{"compound": "CsAmCl6", "space_group": "R-3m", "method": "r²SCAN+rVV10", "magnetic moment [Bohr magnetons per atom]": 0.0}
{"compound": "Sr2NiCuSb2", "space_group": "P-6m2", "system": "121Sb Mössbauer effect", "method": "r²SCAN+rVV10", "average isomer shift relative to InSb [mm/s]": 1.91}